## SiO2 (amorphous, dried, strained and exposed Si, free OH: 1.4/nm²), O atom (bonded to S, and to Si of the surface) of intact adsorbed MeSO3H, at a coverage of 0.69/nm²
r²SCAN on r²SCAN+rVV10 geometries results
remark: one small patch, and a learned potential made the glass; the surface is metastable, as it has a lower form; at best metastable, as a reacted form is lower
initial-state Bader charge of O (no core hole): -1.42 e
Bader charge on core-ionised O, counting the hole's positive charge: -0.81 e
adsorbate's uptake of Bader electrons in response to core ionisation (overstates the charge transfer): 0.14

## alpha-alumina, carbon at the oxygen position, charge state +2
r2SCAN results
net Bader charge of one oxygen atom located 4.6 Å from the centre of the defect: -1.67 e

## amorphous HfO2 with 6.7 OH per nm², O atom (bonded to H and C, and to Hf of the surface) of intact adsorbed EtOH, coverage 0.84 per nm²
r²SCAN on r²SCAN+rVV10 geometries results
remark: one small patch, and a learned potential made the glass
initial-state Bader charge of O (no core hole): -1.20 e
Bader charge on core-ionised O, counting the hole's positive charge: -0.81 e
adsorbate's uptake of Bader electrons in response to core ionisation (overstates the charge transfer): 0.16